BaLaZn2In2 (P-3m1) by HSE06 (remark: doubtful: the cell and its end members may not have kept one structure) => E_mix (ref. BaLaZn4 and BaLaIn4, both P6/mmm) -81.34 meV atom⁻¹
TaRh (P21/m) by HSE06 => DOS near E_F (about ±0.4 eV) 0.533 states/eV per atom
Ba2SrIn2P4 (C2/m) by r²SCAN+D3(BJ)-ATM+SOC (remark: doubtful: it includes the strain energy of another functional's geometry) => ΔH_f -1.01 eV per atom
Ti2Sn (P-62m) by LDA => calculated VBM–CBM gap 0.00 eV
SiGe5Sb8 (Cc) by PET-MAD-S 1.6 (machine-learned potential) (remark: without LO-TO splitting) => highest Γ-point phonon frequency 323 cm-1
InAlSb2 (R3m), uniaxially strained by +0.8% along [11-20] by PET-OMAD-S (machine-learned potential) => lowest optical phonon frequency at Γ (imaginary shown as negative) 31.95 cm-1
Mg2Si (magnesium silicide) (Fm-3m), under biaxial strain of +3% in the (110) plane by r²SCAN => mass density 1.916 g/cm^3, mean NN distance 2.752 Å, shortest Mg nearest-neighbour distance 2.752 Å, maximum first-shell bond length around magnesium 2.818 Å, perpendicular strain ε_⊥ along the (110) normal -1.103 % [expt.: unstrained Mg2Si (Fm-3m): density = 1.98 g/cm³ (300 K)]
AuCd2Ga (R3m) by AM05 => ΔH_f -0.01 eV per atom
Hf2Zr2Al3 (P6/mmm) by HISS => calculated VBM–CBM gap 0.00 eV
Ti4RuAg (P4/mmm) by PBEsol => bulk modulus B 147 GPa
TiTaAl2 (Cmmm) by LDA => DOS near E_F (about ±0.2 eV) 0.636 states/eV per atom, mean Fermi speed 4.160 10⁵ m/s
ZrPtZn (Cmcm) by r²SCAN => V/N 17.4 Å³ per atom
Ba3HfZrTiO9 (P3m1), under biaxial strain of -1% in the (0001) plane by HSE06 => lowest optical phonon frequency at Γ (imaginary shown as negative) 85.91 cm-1
Nb5Zn (Cmmm) by HSE06 (remark: without LO-TO splitting) => highest Γ-point phonon frequency 236 cm-1
NO2 (P-1), at 4 GPa by HSE06+D3 (remark: doubtful: two programs disagree under rVV10) => change in cell volume -19.03 %
BeCu2Cl4 (I-42m) by HSE03 (remark: without LO-TO splitting) => highest Γ-point phonon frequency 537 cm-1
Ta3Ru (Pm-3n) by PBEsol => electron-phonon resistivity at 300 K 22.7 micro-ohm cm
Al2Si2AsP (Cm) by r²SCAN => ΔH_f -0.39 eV per atom
Sn5Pb4Si (R3m) by PBEsol => calculated VBM–CBM gap 0.00 eV
MnGe4 (Im-3m) by r²SCAN => mass density 6.125 g/cm^3, mean NN distance 2.478 Å, lattice parameter along the a axis 5.722 Å, Ge-site bond length averaged over the 2 nearest neighbours 2.478 Å
LaScNb2O8 (I-4) by evGW0@r²SCAN => calculated VBM–CBM gap 5.70 eV
ZnInAlS4 (I-4) by LDA => V/N 21.3 Å³ per atom
GaAl3N4 (R-3m) by MACE-MPA-0+D3(BJ) (machine-learned potential) => ΔH_f -1.11 eV per atom
Zr4CN3 (R-3m), +1.5% shear deformation between [0001] and [1-100] by SCAN+rVV10 => DOS near E_F (about ±0.2 eV) 0.293 states/eV per atom